DFT results

Q: What does r2SCAN+rVV10 give for AlZr2Se6 in R-3m?
A: The total magnetic moment per atom is 0.0 Bohr magnetons per atom.

Q: What does r2SCAN+rVV10 give for Bi$_{3}$InTe$_{6}$ in R3m?
A: The formation energy per atom is -0.3 eV/atom.

Q: What does r2SCAN+U give for FO$_{8}$PV$_{4}$ in P4/n?
A: The cell volume per atom is 12 Å^3/atom.

Task: estimate the r²SCAN result for Ag$_{8}$F$_{24}$Rb$_{7}$ in Pm$\bar{3}$m.
Answer: formation energy per atom -2.0 eV/atom

Q: What does r2SCAN+rVV10 give for HfSn3O5 in P21/c?
A: The computed smallest valence-to-conduction band separation at the same k-point is 1.48 eV.

Task: estimate the r2SCAN+U result for O$_{16}$Ti$_{3}$V$_{10}$ in R$\bar{3}$m.
Answer: computed smallest valence-to-conduction band separation at the same k-point 0.94 eV

Q: What does r²SCAN give for LaHf4Mo2 in Immm?
A: The formation energy per atom is 0.1 eV/atom.

Q: What does r²SCAN give for Co$_{3}$SiSn in Pmmm?
A: The mass density is 8.32 g cm⁻³, the ΔE vs. competing phases is 309 meV per atom, the cohesive energy per atom is 4.31 eV/atom and the electronic density of states at the Fermi level N(E$_{F}$) is 0.60 per eV per atom.